Calculated properties

vdW-DF2 predicts that InCrO3 (space group Pnma) (remark: not the ground state; doubtful: it includes the strain energy of another functional's geometry) has an enthalpy of formation of -1.92 eV atom⁻¹.
hybrid DFT (HSE06) predicts that the tetragonal CrCu8(001) surface (space group I4/mmm, No. 139) (7.3 Å thick) has a calculated energy gap of 0.00 eV.
r2SCAN+D3(BJ) gives neutral Va_Y in a sheet of I6InY (32-atom supercell) an ionization potential (IP) of 6.55 eV.
r2SCAN+D3(BJ) predicts that orthorhombic ordered Ba0.5Sr0.5MgIn3 (space group C222, No. 21) has a density of states N(E) averaged over approximately EF ± 0.4 eV of 0.269 states/eV per atom and an enthalpy of mixing ΔH_mix from the I-4m2 end members SrMgIn3 and BaMgIn3 of 2.683 meV per atom.
r2SCAN+SOC gives Ta substituting for Zr (site 3 of 3) in Hf3Zr5N8 (space group R-3m) (1 in 10) a density of states N(E) averaged over approximately EF ± 0.4 eV of 0.302 states/eV per atom.
r2SCAN+SOC predicts that Li3CdTi4Al4Ga4 (space group Fmm2) (remark: doubtful: it includes the strain energy of another functional's geometry) has an enthalpy of mixing ΔH_mix from the Pmm2 end members CdTiAlGa and LiTiAlGa of 9.118 meV per atom.
HSEsol predicts that neutral In_Ga (site 2 of 3) in monoclinic As4Ga3In3Sb2 (space group Pm, No. 6) (24-atom supercell) has a calculated electronic gap between occupied and empty levels of 0.069 eV.
DFT (LDA) gives neutral Va_Ge (site 2 of 5) in monoclinic Ge5Si (space group P2_1, No. 4) (24-atom supercell, Si-rich conditions) (remark: doubtful: it includes the strain energy of another functional's geometry) a formation energy E_f of 2.84 eV.